Calculated properties

scalar-relativistic r²SCAN gives an isolated pair of neutral Ga and Ir atoms (lowest electronic state found, relative to the separate atoms) (remark: not checked against measurements) an interaction potential at an internuclear distance of 0.35 Å of 8264.8 eV, an interaction potential at an internuclear distance of 0.4 Å of 5623.2 eV, an interaction potential at an internuclear distance of 0.45 Å of 3958.8 eV, an interaction potential at an internuclear distance of 0.5 Å of 2843.7 eV, an interaction potential at an internuclear distance of 0.6 Å of 1488.7 eV and an interaction potential at an internuclear distance of 0.7 Å of 814.6 eV.
r²SCAN+rVV10 predicts that Na on free-standing 1L h-BN with a V_B under +4% biaxial strain (tensile) (at its landing site) has a q_Bader(Na) of 0.89 e, a m_Hirshfeld(Na) of 0.01 μ_B, a M_tot of 2 μ_B and a nearest-neighbor Na–N distance of 2.34 Å.
harmonic transition-state theory on optB88-vdW//rev-vdW-DF2 predicts that the elementary step CH3CH2CH2* → CH3CHCH2* + H* on the Si-terminated (011) surface of MnP-type RhSi (axes b < a < c) (remark: the same calculation in rev-vdW-DF2 missed its lab check on barriers) has a base-10 logarithm of the forward reaction rate constant in s⁻¹ at 200 °C of 1.3, a base-10 logarithm of the forward reaction rate constant in s⁻¹ at 300 °C of 3.4, a base-10 logarithm of the forward reaction rate constant in s⁻¹ at 400 °C of 4.9 and a base-10 logarithm of the per-site reverse rate constant in s⁻¹ at 300 °C and unit coverages of 8.0.
r²SCAN+rVV10 gives HBr adsorbed on Si(100)-(2×1), with one NH2 and one H on each dimer, and every NH2 on the same side of the row (coverage 0.85 per nm², intact) (remark: at best metastable, as a reacted form is lower in r2SCAN+rVV10) a net charge of the adsorbed species by Bader partitioning of -0.03 e and a VL shift upon adsorption of 0.12 eV.
r2SCAN gives a suspended (110)-oriented film, 1.78 nm in thickness, of Mo (molybdenum) (space group Im-3m, No. 229) (8 atomic planes, ordered array of 7.1 H adatoms per nm² on the upper surface, at 300 K, current flow in the [1-1-1] direction) (remark: not checked against measurements) a ballistic electrical conductance per unit width with a rigid -0.2 eV shift of the Fermi level of 25.0 G₀/nm, a ballistic electrical conductance per unit width with a rigid -0.1 eV shift of the Fermi level of 26.0 G₀/nm, a ballistic electrical conductance per unit width with a rigid +0.1 eV shift of the Fermi level of 27.2 G₀/nm and a ballistic electrical conductance per unit width with a rigid +0.2 eV shift of the Fermi level of 29.0 G₀/nm.
harmonic transition-state theory on optB88-vdW//rev-vdW-DF2 predicts that CH3CCH(ads) → CH3CC(ads) + H(ads) on the Cu(111) surface (remark: the same calculation in rev-vdW-DF2 missed its lab check on barriers) has a base-10 logarithm of the forward reaction rate constant in s⁻¹ at 200 °C of -0.3, a base-10 logarithm of the forward reaction rate constant in s⁻¹ at 300 °C of 2.3, a base-10 logarithm of the forward reaction rate constant in s⁻¹ at 400 °C of 4.2, a base-10 logarithm of the per-site reverse rate constant in s⁻¹ at 300 °C and unit coverages of 4.3 and a log10 of the probability of reaction per surface impingement from the gas at 300 °C of -3.8.
r²SCAN+rVV10//rev-vdW-DF2 predicts that the reaction Cu(P(CH3)3)(acac)(g) + 3/2 [Al(N(CH3)2)3]2(g) + 7/2 H2(g) → CuAl2(s) + Al(N(CH3)2)2(acac)(g) + P(CH3)3(g) + 7 HN(CH3)2(g) (acac: acetylacetonate) (remark: this method missed its lab check, putting depositions too far uphill) has a ΔE_el for the reaction of 1.81 eV, a Gibbs free energy change at 200 °C for gaseous reactants and products each at 1 bar of -0.78 eV, a Gibbs free energy change at 300 °C for gaseous reactants and products each at 1 bar of -1.40 eV and a Gibbs free energy change at 400 °C for gaseous reactants and products each at 1 bar of -2.01 eV.
r²SCAN-D4//PBE0-D3(BJ) gives the gas-phase reaction SiPh(OMe)3 + NH3 → Si(NH2)(OMe)3 + C6H6 (remark: not checked against measurements) a reaction enthalpy at 298 K of -58.4 kJ mol⁻¹.
B2GP-PLYP-D3(BJ)//ωB97X-D3(BJ) predicts that the gas-phase dissociation Ru(acac)(cod) → Ru(acac) + cod (acac: acetylacetonato, cod: 1,5-cyclooctadiene) (remark: not checked against measurements; a ground state's spin is unsure) has a D_0 of 4.23 eV.
r²SCAN+rVV10 gives the ligand transfer Cl* + HCOOH → HCOO* + HCl, which hands HCOO to a top Cu atom (originally bonded to 4 Cl) on CuCl2(001) (surface unit cell of 1.67 nm²) (remark: a lower magnetic state may exist; the saddle may be that of another motion) a r(O-Cu) at the TS, bond formed of 1.94 Å, a r(H-Cl) at the TS, bond formed of 1.37 Å, a H-O separation at the saddle point (bond broken in the reaction) of 1.44 Å, a Cl-Cu separation at the saddle point (bond broken in the reaction) of 4.69 Å and a lower bound on the imaginary frequency of the transition state of 39 cm⁻¹.
ωB97X-D3(BJ) gives gaseous Bi(NMe2)2⁻ (singlet, anion of: bis(dimethylamido)bismuth) a zero point energy (ZPE) of 4.385 eV.
HSE06 predicts that interstitial Ni in monoclinic HfO2 (space group P21/c) (charge +3, spin 1/2, about C1 symmetry, nucleus: O with 1 Ni at 1.83 Å and 3 Hf at 2.18 to 2.22 Å, 1.83 Å from the atom with the most spin, the higher in isotropic coupling's size of 2 such) has an isotropic part of the ¹⁷O hyperfine tensor of -4.48 MHz, an anisotropic part b of the ¹⁷O hyperfine interaction (A∥ = a_iso + 2b) of 3.14 MHz, a ¹⁷O NQCC of -6.15 MHz, a nuclear quadrupole coupling asymmetry η of 0.31, an atomic spin population (Voronoi partitioning) of -0.024 electrons and a p-orbital spin population in the atom's PAW sphere of -0.022 electrons.